DFT results

We ran r2SCAN+U on Ba₂CrO₆Ta (No. 194) and found that its electron density of states mass is 4.0 m_e, its effective density of conduction states at 300 K is 2e+20 per cm³, its distance to the next conduction band of its spin is 0.00 eV, its hole mass is 7.8 m_e, its hole density of states mass is 14 m_e and its effective density of valence states at 300 K is 1.4e+21 per cm³.
When MnO₆P₂ (No. 15) is calculated with r2SCAN+U, the mean Bader basin volume (Mn) is 9.9 Å³, the mean Bader basin volume (P) is 2.9 Å³ and the mean Bader basin volume (O) is 16.2 Å³.